DFT results

| Formula | Space group | System | Functional | Remark | Result |
|---|---|---|---|---|---|
| clean Si(001)-(2×1) with the top three layers replaced by Ge | - | reaction SiH3CH3(g) → SiH2CH3* + H* (dissociative adsorption) at the two atoms of one dimer (bare Ge and bare Ge), 2.36 nm² slab cell | r2SCAN+rVV10 | - | length of the new Si-Ge bond in the product 2.37 Å; length of the new H-Ge bond in the product 1.54 Å |
| pseudomorphic Ta overlayer on bare TiN(111)-Ti | - | - | r2SCAN+rVV10 | - | lower principal misfit strain (positive if stretched) (against its own bcc (110)) -9.3 %; higher principal misfit strain (positive if stretched) (against its own bcc (110)) 11.1 %; biaxial misfit strain (positive if stretched) (against fcc (111) at the same volume per atom) 1.8 % |
| β-Ga2O3 | C2/m | C on O's site next to C on O's site, charge -2, at a 3-fold site of O, Ci but nearly C2h symmetry, local vibrational mode: the 3rd highest of 3, shared by the defect's C and C | DFT (r2SCAN) | may lie within the host's longitudinal optical band | share of the mode's kinetic energy (on one of the defect's two C) 0.44; share of the mode's kinetic energy (on the other of the defect's two C) 0.44 |
| a-InGaZnO (In:Ga:Zn = 2:2:1) | - | In atom (neighbours O at 2.12, 2.13, 2.18, 2.20 and 2.34 Å; H at 1.86 Å; nearest metal In at 3.04 Å; 1.86 Å from the defect) at interstitial H (charge -1; as H on metal; nearest metals In at 1.9 Å, In at 2.0 Å, Ga at 2.6 Å, Ga at 3.1 Å and In at 3.1 Å) | DFT (r2SCAN) | such values missed their lab check, which had only other elements; a learned potential made the glass; usually not the lowest form at this charge | quadrupole coupling C_Q of ¹¹⁵In -120 MHz; field-gradient asymmetry η 0.36 |
| electron-induced heterolytic cleavage IrO2I2 → IrOI2⁺ + O⁻ in the gas phase | - | - | r2SCAN-D4//ωB97X-D3(BJ) | not checked against measurements; a ground state's spin is unsure | thermochemical threshold energy at 0 K 10.95 eV |
| bare Ru(0001) surface | - | dichlorobis(cyclopentadienyl)hafnium adsorbed on a full inhibitor layer of acetylacetone (enol) (bound by Hacac → C5H7O2* + ½ H2; 2.5 per nm²), lateral cell area: 1.57 nm² | r2SCAN+rVV10 | - | shortest distance from the molecule's H to an inhibitor's O 2.25 Å; height of the precursor's Hf above the undisturbed layer's top heavy atom 0.4 Å; net Bader charge of the adsorbed molecule -0.01 e |
| amorphous In-Zn-O with In:Zn = 5:1 | - | In atom (bonded to 5 O; to 6 O without the defect; 2.25 Å from the defect) at an O vacancy (charge +2; the missing O was bonded to 3 In; nearest metals In at 2.0 Å, In at 2.3 Å, In at 2.7 Å, In at 3.2 Å and In at 3.3 Å) | HSE06 on r2SCAN geometries | such values missed their lab check, which had only other elements; a learned potential made the glass | quadrupole coupling C_Q of ¹¹⁵In -145 MHz |
| bare Pt(111) | - | MoCl5 adsorbed on a full inhibitor layer of bis(dimethylamino)dimethylsilane (bound by SiMe2(NMe2)2 → SiC6H17N2* + ½ H2; 1.2 per nm²), less one molecule per cell,, 1.67 nm² cell | r2SCAN+rVV10 | - | shortest distance from the molecule's Cl to the surface's Pt 2.39 Å; shortest distance from the molecule's Mo to the surface's Pt 2.52 Å; height of the precursor's Mo above the undisturbed layer's top heavy atom -2.6 Å; net Bader charge of the adsorbed molecule -0.56 e |
| bixbyite In2O3 | Ia-3 | Mg migration by the interstitial mechanism, path: the lowest for long-range travel, charge +2 | DFT (r2SCAN) | not checked against measurements | migration barrier 1.12 eV; migration volume (positive if pressure raises the barrier) 6.5 Å³; slope of the migration barrier with tensile biaxial strain in the (001) plane (minimum over orientations) -119 meV/%; slope of the migration barrier with tensile biaxial strain in the (001) plane (maximum over orientations) -25 meV/%; slope of the migration barrier with tensile strain under uniaxial stress along [110] (minimum over orientations) -92 meV/%; slope of the migration barrier with tensile strain under uniaxial stress along [110] (maximum over orientations) 55 meV/% |
| β-ZrF4 (100) surface | - | reaction Zr* + 4 F* + HBr(g) → Zr vacancy + ZrF3Br(g) + HF(g) at a top Zr atom (originally bonded to 6 F), lateral cell area of 1.54 nm² | RPBE//r2SCAN+rVV10 | r2SCAN+rVV10 missed its lab check on which materials etch | overall reaction energy per atom removed 0.88 eV |
| CuAu-I Ga0.5Al0.5As | - | Fe-on-Ga substitution (FeGa), ordered alloy | DFT (r2SCAN) | - | distance from the Fe atom to its nearest neighbour, As (charge 0) 2.43 Å; displacement of the Fe atom from the lattice site (charge 0) 0.02 Å; distance from the Fe atom to its nearest neighbour, As (charge -1) 2.43 Å; displacement of the Fe atom from the lattice site (charge -1) 0.01 Å |
| the gas-phase dissociative ionization e⁻ + SiF2(NH2)2 → SiF(NH2)2 + F⁺ + 2 e⁻ | - | - | PBE0-D3(BJ)//ωB97X-D3(BJ) | not checked against measurements | thermochemical threshold energy at 0 K 24.23 eV |